Simulation summary

HSE06 predicts that Y4RuNi3 intermetallic (P4/mmm) has an electronic density of states near the Fermi level (within about 0.2 eV) of 0.435 states/eV per atom.
HSE06 predicts that V6IrAu intermetallic (Pm-3) has an electronic density of states near the Fermi level (within about 0.4 eV) of 0.772 states/eV per atom, a Voigt–Reuss–Hill shear modulus of 114.7 GPa, a Young's modulus E in the Hill approximation of 295.8 GPa, a c11 of 455.4 GPa, a c12 of 124.5 GPa and a c44 of 89.36 GPa.
When bulk RhP2 (P21/c) is measured, the optical gap is 1.0 eV (300 K, direct, approximate). optB88-vdW gives arsenopyrite-type RhP2(100) (P21/c) (slab thickness = 5.3 Å) a calculated VBM–CBM gap of 0.00 eV.
r2SCAN gives hexagonal perovskite VCsCl3(11-20) (slab thickness = 10.8 Å) (remark: not the ground state) a valence band maximum below the vacuum level of 3.52 eV.
HSE06 predicts that Cl substituting for O in Y3ScO (R-3m) (1 in 7) has an energy of substitution of 2.74 eV.
LDA gives the (110) surface of lanthanum gold silicide La3Au2Si4 (C2/m) (slab thickness = 7.9 Å) an electronic density of states near the Fermi level (within about 0.2 eV) of 0.432 states/eV per atom.
r2SCAN gives Ta2IrAl3 intermetallic (P63/mmc) an electronic density of states near the Fermi level (within about 0.4 eV) of 0.491 states/eV per atom.
HISS predicts that Ta at the Sn position in a sheet of SnTeS4 (1/12 substitution) has a calculated HOMO-LUMO gap of 0.944 eV, a net spin magnetic moment per cell of 1 Bohr magnetons and a highest spin moment of any atom of 0.398 Bohr magnetons.
r2SCAN+SOC predicts that MgPd6Ga8 intermetallic (R-3) has an electronic density of states near the Fermi level (within about 0.4 eV) of 0.260 states/eV per atom.
HSE12s predicts that In at the Pd position in barium palladium rhodium germanide BaPdRhGe2 (I-4m2) (1/5 substitution) has an electronic density of states near the Fermi level (within about 0.4 eV) of 0.497 states/eV per atom.
PBEsol predicts that Ga2In2Ca4P3N (I4mm) (remark: doubtful) has an electronic density of states near the Fermi level (within about 0.4 eV) of 0.268 states/eV per atom.
PBEsol gives a (100) surface slab of silver zinc vanadium oxide AgZnVO4 (t ≈ 8 Å, outermost O atoms replaced with Se) an EA of 4.21 eV.
optB88-vdW predicts that the (001) surface of Ru5AuGa6 (Immm) (6.4 Å film) (remark: doubtful) has an electronic density of states near the Fermi level (within about 0.2 eV) of 0.943 states/eV per atom.
PBEsol predicts that the (110) surface of ruthenium palladium arsenide RuPdAs (F-43m) (slab thickness = 6.1 Å) has a γ_surf of 1.62 J/m².
r2SCAN gives Au6Mg5Cu3 intermetallic (Amm2) an atomic volume of 16.5 Å³ per atom.
GAM predicts that an isolated sheet of InSiTe3 (P-31m) (1 layer thick) has an orientationally averaged effective hole mass (harmonic average) of 0.341 m₀.
SevenNet-0 (machine-learned potential) gives Mg at the Mn position (next to 6 Al and 6 Mn) in rhombohedral Al8Mn5 (1/10 substitution) an energy of substitution of 1.17 eV.
r2SCAN predicts that the (110) surface of CaYAuSn intermetallic (F-43m) (slab thickness = 7.8 Å) has a WF of 3.40 eV.
BLYP predicts that a neutral Bi vacancy (5-fold site) in a sheet of Bi2Te3 (30-atom cell) has a valence band maximum below the vacuum level of 4.16 eV.
r2SCAN+SOC predicts that Sc at the Zr position (site 1 of 2) in hafnium zirconium tantalum nitride Hf3Zr4TaN8 (R-3m) (1/8 substitution) has an energy of substitution of -0.89 eV.
PBEsol gives a neutral Mn-on-Al antisite defect (next to 8 Cu and 4 Zn) in MnCu4ZnAl2 intermetallic (P4/mmm) (32 atoms per supercell) an average outward displacement of the defect's nearest neighbors of -0.012 angstrom and a largest atomic shift in the host crystal of 0.032 angstrom.
LDA predicts that a neutral Sn-on-Sb antisite in Au2Cu2SnSb (I4mm) (30-atom cell, from the pure elements) (remark: doubtful: it includes the strain energy of another functional's geometry) has a formation energy E_f of -0.27 eV.
r2SCAN predicts that the copper iridium sulfide CuIrS2 (P21/m) has a conduction-band effective mass of 0.38 m₀.
HSE06 predicts that the (010) surface of CdSnAsSb (Cc) (17.9 Å film) has a valence band maximum below the vacuum level of 5.05 eV.
PBEsol gives the (100) surface of strontium aluminum tin germanide Sr3Al2SnGe (Imm2) (slab thickness = 4.3 Å) an electronic density of states near the Fermi level (within about 0.2 eV) of 0.912 states/eV per atom.
HSE06 predicts that the (100) surface of hafnium nickel silicide HfNiSi2 (P4/nmm) (slab thickness = 3.7 Å) has a calculated VBM–CBM gap of 0.00 eV.
r2SCAN+D3(BJ)-ATM+SOC gives the (11-20) surface of strontium palladium phosphide SrPdP (P-6m2) (slab thickness = 10.2 Å) a WF of 3.52 eV.
r2SCAN gives a neutral Ag-on-Al antisite defect (site 1 of 3) in AgAl6 intermetallic (R-3m) (28 atoms per supercell) an electronic density of states near the Fermi level (within about 0.4 eV) of 0.330 states/eV per atom.
SevenNet-0 (machine-learned potential) predicts that the (110) surface of iron bismuth oxide FeBiO4 (I41md) (slab thickness = 7.3 Å) has a γ_surf of 0.66 J/m².
MACE-MPA-0 (machine-learned potential) predicts that As at the In position in φ-In2Ag (I4/mcm) (1/16 substitution) has an energy of substitution of 0.35 eV.
LDA predicts that Si at the As position in ordered GaP0.75As0.25 (Cmc21) (1/4 substitution) (remark: doubtful: it includes the strain energy of another functional's geometry) has an energy of substitution of 1.48 eV.
PET-OMat-S (machine-learned potential) predicts that the (100) surface of nickel antimonide Ni8Sb (I4/mmm) (slab thickness = 11.3 Å) has a γ_surf of 2.12 J/m².